Calculated properties

gas-phase dissociation ZrCl2(NEt2) → ZrCl(NEt2) + Cl by PBE0-D3(BJ)//ωB97X-D3(BJ) (remark: not checked against measurements; a ground state's spin is unsure) -> bond cleavage energy at 0 K 5.35 eV